Simulation summary

HfGe2 (C2/c, No. 15), point defect Sn_Ge (8-fold site), on 1 of 20 sublattice sites by r²SCAN -> lattice constant a 3.808 angstrom, length of lattice vector b 15.08 angstrom, length of lattice vector c 3.766 angstrom, mean distance between the dopant and its 8 nearest neighbours 2.845 angstrom, lattice volume change on a per-atom basis 1.297 %
Ga4InP5 (R3m, No. 160) by r²SCAN -> lattice constant a 3.915 angstrom, length of lattice vector c 48.12 angstrom
NiSc2 (Fd-3m, No. 227), point defect Fe_Ni, on 1 of 8 sublattice sites by r²SCAN -> lattice constant a 12.05 angstrom, mean distance between the dopant and its 12 nearest neighbours 2.843 angstrom, lattice volume change on a per-atom basis -0.428 %
NiRb3O2 (P4_2/mnm, No. 136), point defect Co_Ni, on 1 of 4 sublattice sites by HSE06 -> lattice constant a 6.298 angstrom, length of lattice vector c 7.419 angstrom, mean distance between the dopant and its 2 nearest neighbours 1.752 angstrom, lattice volume change on a per-atom basis 0.312 %
VSe (P6_3/mmc, No. 194) by r²SCAN (remark: not the ground state) -> lattice constant a 3.791 angstrom, length of lattice vector c 6.198 angstrom; vs experimental value: a = 3.66, c = 5.95 Å (NiAs type, 298 K)
Cu2Ni5Co3 (P3m1, No. 156), point defect Pt_Ni (site 2 of 5), x_Pt = 6.67% by PBEsol -> lattice constant a 2.478 angstrom, length of lattice vector c 20.26 angstrom, mean distance between the dopant and its 12 nearest neighbours 2.510 angstrom, lattice volume change on a per-atom basis 1.736 %
W2S3Se (P2_1/m, No. 11) by r2SCAN+D3(BJ) -> lattice constant a 5.539 angstrom, length of lattice vector b 3.201 angstrom, length of lattice vector c 12.63 angstrom, ρ_calc 8.053 g/cm3, average nearest-neighbor distance 2.424 angstrom, cell angle beta (conventional cell) 90.45 deg
ScGeTaO6 (P4_2nm, No. 102), point defect Ca_Sc, on 1 of 4 sublattice sites by r²SCAN -> lattice constant a 4.678 angstrom, length of lattice vector c 9.188 angstrom, mean distance between the dopant and its 6 nearest neighbours 2.236 angstrom, lattice volume change on a per-atom basis 1.859 %
CsCl-type InRh (Pm-3m, No. 221), point defect Ru_In, on 1 of 16 sublattice sites by PBEsol -> lattice constant a 3.181 angstrom, mean distance between the dopant and its 8 nearest neighbours 2.748 angstrom, lattice volume change on a per-atom basis -0.781 %
Mo6YSe8 (R-3, No. 148) by r²SCAN -> lattice constant a 9.518 angstrom, length of lattice vector c 11.82 angstrom; vs experimental value: a = 9.43, c = 11.78 Å (rhombohedral, hexagonal axes)
InAgSSe (I2_12_12_1, No. 24), point defect Hg_In, on 1 of 8 sublattice sites by r²SCAN -> lattice constant a 5.889 angstrom, length of lattice vector b 6.040 angstrom, length of lattice vector c 11.78 angstrom, mean distance between the dopant and its 4 nearest neighbours 2.605 angstrom, lattice volume change on a per-atom basis -0.147 %
Al4InN2P3 (R3m, No. 160), point defect As_P (site 2 of 3), x_As = 4.76% by r²SCAN -> lattice constant a 3.653 angstrom, length of lattice vector c 44.91 angstrom, mean distance between the dopant and its 4 nearest neighbours 2.363 angstrom, lattice volume change on a per-atom basis 0.311 %
SnRh3Sr2 (R-3m, No. 166), point defect Ca_Sr, on 1 of 8 sublattice sites by r²SCAN -> lattice constant a 5.776 angstrom, length of lattice vector c 12.71 angstrom, mean distance between the dopant and its 16 nearest neighbours 3.279 angstrom, lattice volume change on a per-atom basis -0.823 %
V4Ag2O11 (P-1, No. 2), point defect Zr_V (site 2 of 2), on 1 of 8 sublattice sites by HSE06 (remark: doubtful: the cells may differ in a second way, such as a distortion that only some of them made, so their differences needn't come from the stated change) -> lattice constant a 16.09 angstrom, length of lattice vector b 3.458 angstrom, length of lattice vector c 10.14 angstrom, lattice volume change on a per-atom basis 6.367 %
PtPdGe (P6_3mc, No. 186) by r²SCAN -> lattice constant a 4.090 angstrom, length of lattice vector c 6.620 angstrom, ρ_calc 12.96 g/cm3, average nearest-neighbor distance 2.506 angstrom, separation of the closest pair of atoms 2.485 angstrom
PtCaAs (P-6m2, No. 187) by r²SCAN -> lattice constant a 4.226 angstrom, length of lattice vector c 4.148 angstrom